First-principles data

A (010)-oriented film of CaO3 (~9 Å thick) was studied in HSE12s, where its theoretical smallest direct gap equals 5.267 eV.
Sr2CaIn2As4 in C2/m was studied in HISS, where its theoretical smallest direct gap equals 0.943 eV and its hole mass (harmonic mean over directions) equals 0.486 m_e.
Within HSE, the (11-20) face of FrKCl2 in R-3m (d_slab = 11.7 Å) is found to have a theoretical smallest direct gap of 5.129 eV.
Cd4ZnS4Se in R3m was studied in HSE, where its theoretical smallest direct gap equals 2.080 eV.
The (11-20) face of LaTlSeTe in R3m (d_slab = 6.7 Å) was studied in GW (G0W0 from r2SCAN), where its theoretical smallest direct gap equals 2.879 eV.
Within HSE, the (100) face of TiGeO4 in C2/m (d_slab = 14.0 Å) is found to have a theoretical smallest direct gap of 3.913 eV.
The (010) surface of YS2 in C2/m (4.3 Å film) was studied in HSE, where its theoretical smallest direct gap equals 3.144 eV.
The (100) face of Cd5SSe4 in I-4 (d_slab = 14.3 Å) was studied in r²SCAN, where its theoretical smallest direct gap equals 0.947 eV.
Within HISS, the (100) face of Zn5S4Te in I-4 (d_slab = 13.0 Å) is found to have a theoretical smallest direct gap of 3.134 eV.
Within HSE12s, KPF6 in R-3 is found to have a theoretical smallest direct gap of 10.78 eV.
Within HSE, the (001) face of aluminum orthovanadate in C2/m (d_slab = 18.1 Å) is found to have a theoretical smallest direct gap of 3.629 eV.
Within HSE06+D3, an atomically thin sheet of Pt3PdS8 in R-3m (1 ML) is found to have a theoretical smallest direct gap of 2.223 eV.
Within rev-vdW-DF2, a sheet of W3MoS7Se in Pm (1 layer) is found to have a theoretical smallest direct gap of 1.739 eV.
The (110) face of MgZrIrAl in F-43m (d_slab = 4.5 Å) was studied in vdW-DF-cx (remark: doubtful: the gap is so narrow that the bands may be crossed or inverted), where its theoretical smallest direct gap equals 0.162 eV.
Within GGA-PBEsol, the (010) face of InSbTe4 in C2/m (d_slab = 4.3 Å) (remark: doubtful: the gap is so narrow that the bands may be crossed or inverted) is found to have a theoretical smallest direct gap of 0.249 eV.
The (100) face of Y3PSb2 in I4/mmm (d_slab = 4.2 Å) was studied in HSE, where its theoretical smallest direct gap equals 1.557 eV.
Within PBEsol+D3, the (010) surface of Cd5SSe2Te2 in Cm (8.8 Å film) is found to have a theoretical smallest direct gap of 1.522 eV.
A (10-11)-oriented film of Na2Li2PbSb2 (thickness ≈ 8 Å, indices referred to the ordered cell) was studied in HSE, where its theoretical smallest direct gap equals 0.796 eV.
The (11-20) face of CdInSbSe in R3m (d_slab = 11.2 Å) was studied in HSEsol, where its theoretical smallest direct gap equals 1.396 eV.
The (010) face of IrAsTe in Pca21 (d_slab = 12.3 Å) was studied in HSE, where its theoretical smallest direct gap equals 1.222 eV.
The (010) face of Ga2Ti2O7 in P21/c (d_slab = 9.8 Å) was studied in HSEsol, where its theoretical smallest direct gap equals 4.329 eV.
The (10-10) face of LiLaAg2P2 in P-3m1 (d_slab = 3.7 Å) was studied in HSE (remark: doubtful: the gap is so narrow that the bands may be crossed or inverted), where its theoretical smallest direct gap equals 0.509 eV.
An atomically thin sheet of ThNAt in P4/nmm (3L) was studied in HSE06+D3(BJ), where its theoretical smallest direct gap equals 3.594 eV and its hole mass (harmonic mean over directions) equals 0.340 m_e.
Within N12, the (010) surface of Bi3SbSe6 in P21/m (8.2 Å film) is found to have a theoretical smallest direct gap of 1.335 eV.
The (11-20) face of AcScTeO6 in P312 (d_slab = 8.0 Å) was studied in HISS, where its theoretical smallest direct gap equals 4.697 eV.
The (100) surface of Cs2NbSeCl5 in I4mm (3.6 Å film) was studied in r²SCAN, where its theoretical smallest direct gap equals 2.150 eV.
The (001) surface of RbAuBr4 in P21/c (4.4 Å film) was studied in HSE, where its theoretical smallest direct gap equals 2.580 eV.
Within TM, the (11-20) face of SnHgS2 in P-3m1 (d_slab = 5.4 Å) is found to have a theoretical smallest direct gap of 1.064 eV.
The (100) surface of Ba4Bi2S in C2/m (12.3 Å film) was studied in r²SCAN, where its theoretical smallest direct gap equals 0.531 eV.
CsIF in I4/mmm was studied in GGA-PBEsol, where its theoretical smallest direct gap equals 1.984 eV.
Within vdW-DF3-opt1, the (010) surface of In2PSb in Cm (10.9 Å film) is found to have a theoretical smallest direct gap of 0.736 eV.
The (11-20) face of InAl2P2Sb in P3m1 (d_slab = 4.1 Å) was studied in HSE12, where its theoretical smallest direct gap equals 2.733 eV.